Simulation summary

formula, system, functional, remark, result
the aqueous cleavage of the Si-H bond of Si(SiH3)3-H (a cluster model of silicon) by HO2⁻ (keeping its O-O bond), "3 further explicit waters, etchant at 1 mol/L, associative path", LC-ωPBE-D3(BJ)/SMD//B3LYP-D4, this method missed its lab check, "Gibbs energy of the reactant complex relative to the separated reactants (25 °C) 27.2 kJ/mol; Gibbs energy of the first transition state relative to the separated reactants (Si-O forms, 25 °C) 42.1 kJ/mol; Gibbs energy of the intermediate relative to the separated reactants (adduct, 25 °C) 32.2 kJ/mol; Gibbs energy of the second transition state relative to the separated reactants (Si-H breaks and H transfer, 25 °C) 88.7 kJ/mol; Gibbs energy of the product complex relative to the separated reactants (25 °C) -15.0 kJ/mol"
bare Cu(111), "reaction Ru(tmm)(CO)3 → Ru(tmm)(CO)2* + CO* (Ru(tmm)(CO)3 = tricarbonyl(trimethylenemethane)ruthenium) at a full inhibitor layer of methanethiol (bound by MeSH → CH3S* + ½ H2; 6.1 per nm²), less one molecule per cell,, 1.48 nm² cell", r2SCAN+rVV10, "not checked against measurements; a spectator ligand has slipped on or left its metal; an unconfirmed saddle; the inhibitors move aside, over an unknown barrier; the top may be a constrained point on the way into the layer", "transition-state energy (relative to the separated reactants) 0.86 eV; activation barrier (from the adsorbed state) 1.67 eV; shift of the transition-state energy by the inhibitor (inhibited less uninhibited surface, each at its best site) 1.61 eV"
the reaction C2H2* → 2 CH* on Ir(111) precovered with 7.8 CH per nm², 1.03 nm² cell, optB88-vdW//rev-vdW-DF2, "the same calculation in rev-vdW-DF2 missed its lab check on clean surfaces' barriers; the barrier may be too high, as the path starts above the reactants' lowest state", activation barrier from the adsorbed reactant 1.28 eV; reverse activation barrier from the separately adsorbed products 1.31 eV
gas-phase ion-pair process e⁻ + GaCl(OH) → GaCl⁺ + OH⁻ + e⁻, -, r2SCAN-D4//ωB97X-D3(BJ), not checked against measurements, thermochemical threshold energy at 0 K 10.40 eV
gaseous 1-C4H8⁺, "doublet, cation of: 1-butene", ωB97X-D3(BJ), -, Hirshfeld spin population on the CH group 0.30; Hirshfeld spin population on the CH3 group 0.01
W on Ga's site near the interface of amorphous Al2O3 on amorphous InGa3Zn2O8, 0.6 Å into the amorphous InGa3Zn2O8 from interface 1, TASK, one site in one model; a metastable level in HSE06; the glass itself may hold the carrier; includes a wider rearrangement of the stack; the same calculation in HSE06 missed its lab check, transition level above valence band of amorphous InGa3Zn2O8 (+2/+1) 2.54 eV
"a 5-atom Pt cluster on a free monolayer of MoS2, with one top S in 16 missing", "lowest form found, unreacted with the surface", r2SCAN+rVV10, this method missed its lab check; each separated part has a vacancy of its own, binding energy per atom against isolated adatoms (positive if bound) -1.14 eV; energy to detach one atom as an isolated adatom -1.09 eV; energy to split into adsorbed clusters of 3 and 2 atoms 0.19 eV
baddeleyite (zirconium oxide), "substitutional S impurity at the O site (S_O), on the O site with 3 Zr neighbours at a mean 2.09 Å, net spin 1 μB at charge +1 and 0 μB at charge 0", HISS, it has rearranged away from the named sites; one charge is never the lowest (negative U); this method missed its lab check, transition level above valence band (+1/0) 2.08 eV; transition level below conduction band (+1/0) 4.06 eV
aqueous oxidation of the Si-H bond of Si(SiH3)(PH2)(OH)-H (a cluster model of silicon with phosphorus) by HO2⁻, "3 further explicit waters, etchant at 1 mol/L, multistep oxidation", LC-ωPBE-D3(BJ)/SMD//B3LYP-D4, this method missed its lab check, "Gibbs energy of the reactant complex relative to the separated reactants (25 °C) -6.1 kJ/mol; Gibbs energy of the first transition state relative to the separated reactants (Si-O forms, 25 °C) 20.4 kJ/mol; Gibbs energy of the intermediate relative to the separated reactants (adduct, 25 °C) 5.1 kJ/mol; Gibbs energy of the second transition state relative to the separated reactants (H-O forms, Si-H breaks, O-O breaks and H transfer, 25 °C) 71.4 kJ/mol; Gibbs energy of the product complex relative to the separated reactants (25 °C) -456.1 kJ/mol"
polar orthorhombic (Pca21) HfO₂ with Y on 6.25% of the cation sites and compensating vacancies on 1.56% of the O sites, "stress-free, one quasi-random Hf30Y2O63 cell, uniform polarization reversal with the polar and spacer layers swapping roles", r2SCAN+rVV10, not checked against measurements, "energy of the reversed state relative to the start, with the dopants left in place 16.6 meV per formula unit; spontaneous polarization (half the charge switched along c) 49.3 μC/cm²"
gas-phase reaction WCl3(NH2)3 → WCl2(NH2)3 + Cl, -, a collision-limit estimate on ωB97M-V//PBE0-D3(BJ), not checked against measurements, log10 of an upper bound on the high-pressure rate constant in s⁻¹ (200 °C) -5.8; log10 of an upper bound on the high-pressure rate constant in s⁻¹ (300 °C) -1.8; log10 of an upper bound on the high-pressure rate constant in s⁻¹ (400 °C) 1.1
amorphous indium gallium zinc oxide with an atomic ratio of In:Ga:Zn = 2:1:1, "Ga atom (bonded to 4 O; 3.55 Å from the defect) at an O vacancy holding two H (charge +2; as one H on metal and a hydroxyl; the missing O was bonded to 2 Ga and 1 Zn; nearest metals Ga at 1.8 Å, Ga at 1.9 Å, Zn at 2.1 Å, Ga at 2.5 Å and Ga at 3.7 Å)", r2SCAN, such values missed their lab check; a learned potential made the glass, quadrupole coupling C_Q of ⁷¹Ga 17.6 MHz; field-gradient asymmetry η 0.53
gaseous As(OMe)2, name: dimethoxoarsenic, ωB97M-V//ωB97X-D3(BJ), not checked against measurements, vertical ionization energy 7.82 eV; adiabatic ionization energy 6.93 eV; vertical electron affinity 0.65 eV; adiabatic electron affinity 0.95 eV; anion vertical detachment energy 1.13 eV
dissociative electron capture by Nb(SH) in the gas phase to form Nb⁻ and SH, -, CCSD(T)//ωB97X-D3(BJ), not checked against measurements; an atom's spin-orbit lowering may be too small, thermochemical threshold energy at 0 K 2.72 eV
loss of H⁺ from [Fe(OH)₂(H₂O)₄]⁺ to give [Fe(OH)₃(H₂O)₃] in water, -, ωB97M-V/SMD//B3LYP-D4 with no outer waters and a literature proton hydration energy, this method missed its lab check; the method's mean absolute error on like measurements is 4.1 log units, pKa at 25 °C 5.0; standard Gibbs energy of reaction at 25 °C 28.7 kJ/mol
the gas-phase reaction MoO2HBr → MoO2 + HBr, -, ωB97M-V//PBE0-D3(BJ), not checked against measurements; the saddle lies below the separated products; spin-contaminated; the products need a change of spin, activation enthalpy at 298 K (one step) 254.2 kJ/mol; Gibbs energy of activation at 298 K and 1 bar (one step) 248 kJ/mol; Gibbs energy of activation at 500 K and 1 bar (one step) 246 kJ/mol; Gibbs energy of activation at 700 K and 1 bar (one step) 244 kJ/mol
Co lattice-matched in-plane to an Ag(100) substrate, 1 monolayer, r2SCAN+rVV10, -, work function 4.35 eV; shortest distance from the first layer to substrate Ag 2.68 Å; Bader charge per atom of the first layer 0.15 e; magnitude of the top layer's Hirshfeld spin moment per atom 2.00 μB; top layer's d-band centre relative to the Fermi level -1.12 eV
dissociation of adsorbed CHCHCHC into adsorbed CHCHCH and adsorbed C on the Si-terminated (112) surface of tetragonal WSi₂, -, RPBE//rev-vdW-DF2, not checked against measurements; the surface itself rearranges, reaction energy (each species adsorbed separately) 0.87 eV
gaseous LuO⁻, "singlet, anion of: lutetium monoxide", ωB97X-D3(BJ), -, zero-point energy 0.049 eV; harmonic wavenumber 795 cm-1
fourth transition state in the aqueous cleavage of the Ge-N bond of Ge(OH)3-NH2 (a cluster model of the oxidised surface of a nitride of Ge) by OH⁻, "3 further explicit waters, etchant at 1 mol/L, associative path; at this point: Ge-N breaks", B3LYP-D4/C-PCM, -, Ge-N distance (bond to the leaving group) 2.527 Å; magnitude of the imaginary frequency 115 cm-1
monoclinic gallia, "Li-Li pair (Li_Ga–Liᵢ), in its lowest form at each charge", DD-r2SCAN, not checked against measurements, "relaxation volume (charge -1, Fermi level at the valence band top) 6.8 Å³; relaxation volume (charge -1, Fermi level at the conduction band bottom) -0.4 Å³; slope of the formation energy with tensile biaxial strain in the (001) plane (charge -1, Fermi level at the valence band top) -187 meV/%; slope of the formation energy with tensile strain under uniaxial stress along [100] (charge -1, Fermi level at the valence band top) -104 meV/%"
"Pt(111) with a 1,5-cyclooctadiene adlayer", "1.69 nm² cell, cod: 1,5-cyclooctadiene", rev-vdW-DF2, "not checked against measurements; a forced packing, past saturation", mean adsorption energy per adsorbate (negative if bound) (3.5 per nm²) -1.47 eV; mean adsorption energy per adsorbate (negative if bound) (4.1 per nm²) -0.79 eV
protolytic equilibrium [Cu(C₄H₄O₆)(H₂O)₃] ⇌ [Cu(C₄H₃O₆)(H₂O)₃]⁻ + H⁺ in aqueous medium, "ligand, in any protonation state: L-tartrate", ωB97M-V/SMD//B3LYP-D4 with 12 explicit outer waters, this method missed its lab check; the method's mean absolute error on like measurements is 1.6 log units, pKa at 25 °C 8.2; standard Gibbs energy of reaction at 25 °C 46.6 kJ/mol
"Si(SiH₃)₃–Cl + H₃PO₄ reaction in water (Si–Cl cleavage, cluster model of Si following a halogen etch)", "3 further explicit waters, etchant at 1 mol/L, associative path", ωB97M-V/SMD//B3LYP-D4, this method missed its lab check, electronic energy of the reactant complex relative to the separated reactants -38.7 kJ/mol; electronic energy of the first transition state relative to the separated reactants (Si-O forms) -39.1 kJ/mol; electronic energy of the intermediate relative to the separated reactants (adduct) -47.4 kJ/mol; electronic energy of the product complex relative to the separated reactants -42.3 kJ/mol